Simulation summary

[r²SCAN] antiferroelectric PbZrO3, substitutional Er on the Zr site (Er_{Zr}) (remark: this charge state isn't settled): nearest-neighbor Er-O distance (charge state +1) = 2.17 Å, off-centre displacement of the Er atom at charge +1 = 0.03 Å, nearest-neighbor Er-O distance (charge state -1) = 2.15 Å, off-centre displacement of the Er atom at charge -1 = 0.04 Å
[DD-RSH-CAM] polar orthorhombic ZrO2, substitutional Er on the Zr site (Er_{Zr}): nearest-neighbor Er-O distance (charge state +1) = 2.12 Å, off-centre displacement of the Er atom at charge +1 = 0.25 Å, nearest-neighbor Er-O distance (charge state -1) = 2.17 Å, off-centre displacement of the Er atom at charge -1 = 0.05 Å
[r²SCAN] monoclinic HfO2 (space group P21/c), Er on Hf's site: nearest-neighbor Er-O distance (charge state 0) = 2.14 Å, off-centre displacement of the Er atom at charge 0 = 0.11 Å
[r²SCAN] rutile tin dioxide (space group P42/mnm), Er incorporated on the Sn sublattice: nearest-neighbor Er-O distance (charge state 0) = 2.11 Å, off-centre displacement of the Er atom at charge 0 = 0.15 Å, nearest-neighbor Er-O distance (charge state -1) = 2.16 Å, off-centre displacement of the Er atom at charge -1 = 0.00 Å
[r²SCAN] anatase (TiO2), substitutional Er on the Ti site (Er_{Ti}) (remark: this charge state isn't settled): nearest-neighbor Er-O distance (charge state +3) = 2.04 Å, off-centre displacement of the Er atom at charge +3 = 0.55 Å, nearest-neighbor Er-O distance (charge state +1) = 2.08 Å, off-centre displacement of the Er atom at charge +1 = 0.14 Å
[DD-RSH-CAM] periclase (MgO), substitutional Er on the Mg site (Er_{Mg}): nearest-neighbor Er-O distance (charge state +1) = 2.19 Å, off-centre displacement of the Er atom at charge +1 = 0.00 Å, nearest-neighbor Er-O distance (charge state 0) = 2.22 Å, off-centre displacement of the Er atom at charge 0 = 0.09 Å
[HSE] α-tin monoxide (space group P4/nmm), Er incorporated on the Sn sublattice: nearest-neighbor Er-O distance (charge state +1) = 2.20 Å, off-centre displacement of the Er atom at charge +1 = 0.06 Å